{"formula": "WMoS4", "case": "sheet, on the lattice of WMoSe4", "xc": "GGA-PBEsol", "mean distance to the nearest neighbour [Å]": 2.421, "height between the outermost atoms [Å]": 3.041, "mean distance from the S site to its 3 nearest neighbours [Å]": 2.424}
{"formula": "Sr2PbTiO6", "sg": "Amm2", "xc": "GGA-PBE", "mean distance to the nearest neighbour [Å]": 2.076, "lattice constant a [Å]": 8.086}
{"formula": "WMoSe4", "sg": "P-6m2", "case": "(0001) biaxial strain, ε∥ = +2%, ε⊥ = 0", "xc": "r²SCAN+D3(BJ)", "mean distance to the nearest neighbour [Å]": 2.544, "shortest distance from W to its first shell of neighbours [Å]": 2.546, "longest distance from W to its first shell of neighbours [Å]": 2.546}
{"formula": "YLuScAlO6", "sg": "R3", "case": "lattice fixed to that of LuInScAlO6", "xc": "r²SCAN", "mean distance to the nearest neighbour [Å]": 1.989, "mean distance from the Y site to its 6 nearest neighbours [Å]": 2.238}
{"formula": "Ge2SiN4", "sg": "Cc", "case": "+2.25% shear deformation between [010] and [001]", "xc": "r²SCAN", "mean distance to the nearest neighbour [Å]": 1.778, "shortest distance from N to its first shell of neighbours [Å]": 1.741, "longest distance from N to its first shell of neighbours [Å]": 1.877}
{"formula": "Sr2TiZrO6", "sg": "P4/mmm", "case": "on the lattice of Sr2TiRuO6", "xc": "r²SCAN", "mean distance to the nearest neighbour [Å]": 2.086, "mean distance from the Zr site to its 6 nearest neighbours [Å]": 2.000}
{"formula": "Cs2SnBr6 (cesium hexabromostannate(IV))", "sg": "Fm-3m", "case": "lattice fixed to that of Cs2SnI6", "xc": "GGA-PBE", "mean distance to the nearest neighbour [Å]": 3.025, "mean distance from the Br site to its first shell of neighbours [Å]": 2.668}
{"formula": "RuNiAl2", "sg": "Cmmm", "case": "ε = +3% along [100], all other strain components zero", "xc": "GGA-PBEsol", "mean distance to the nearest neighbour [Å]": 2.533, "shortest distance from Ni to its first shell of neighbours [Å]": 2.534, "longest distance from Ni to its first shell of neighbours [Å]": 3.025}